Calculated properties

- monoclinic Ti₁₂Zr₄PtPb₁₅O₄₈ (Cm, no. 8): r²SCANh E_form -2.6 eV per atom
- monoclinic Mo₂IrScO₈ (C2/m, no. 12): r²SCAN+U E_form -2.1 eV per atom